NiAl2Se4 (C2/m) / DFT (PBEsol) (remark: not the ground state; doubtful) / mean density of states in a window of roughly ±0.2 eV centred on EF: 0.458 states/eV per atom
CrPtPdNi (#10), +1.6% biaxial strain in the (010) plane / DFT (PBEsol) / mean density of states in a window of roughly ±0.4 eV centred on EF: 1.280 states/eV per atom / highest spin magnetic moment among all atomic sites: 2.862 μ_B / energy relative to the unstrained structure: 8.056 meV/atom / mean in-plane normal stress in the tension-positive convention: 5.976 GPa
LaNiGa5 (#123) / r2SCAN meta-GGA / E_form: -0.44 eV per atom
Ba2Au6AlTl5 (Pm) / PET-MAD-S 1.6 (machine-learned potential) / volume per atom: 25.7 Å^3/atom